Computed values

InAl₂N₃ [#164], (0001) in-plane biaxial strain of +1% / PET-OMat-S (machine-learned potential) / atomic volume: 10.1 A^3/atom
PbSnBa₂O₆ [#225], (110) in-plane biaxial strain of -1.6% / CHGNet 0.3.0 (machine-learned potential) / energy relative to the unstrained structure: 4.620 meV atom⁻¹ / mean in-plane stress σ_∥ (positive = tensile): -3.050 GPa
Al₅PAs₄ [#160] / PBE+D3 (remark: doubtful: it includes the strain energy of another functional's geometry) / formation energy from the elements: -0.55 eV/atom
ZrCuSi2 [P4/nmm], -2% biaxial strain in the (001) plane / AM05 / atomic volume: 14.8 A^3/atom
L12 AuCu3 [Pm-3m] / EAM (force field) / polycrystalline longitudinal elastic wave velocity v_l: 3.351 km s⁻¹ / transverse elastic wave velocity in the polycrystal: 1.413 km s⁻¹ / Debye characteristic temperature from elastic data: 201.3 K; vs measured: Debye temperature 284 K
W3S4Se2, sheet, -1.2% biaxial strain in its plane / HSE06@PBE / calculated band gap E_g: 2.40 eV
Zr₃GeO₈ [#121] / PBEsol / C33: 338.9 GPa / C44: 30.86 GPa / ν (Hill average): 0.361 / polycrystalline longitudinal elastic wave velocity v_l: 7.083 km s⁻¹ / transverse elastic wave velocity in the polycrystal: 3.301 km s⁻¹ / Debye characteristic temperature from elastic data: 499.6 K
Al₂Ga₃P₃Sb₂ [#160] / PET-OMat-S (machine-learned potential) (remark: without LO-TO splitting) / highest phonon wavenumber at q = 0 (without LO–TO splitting): 405 cm^-1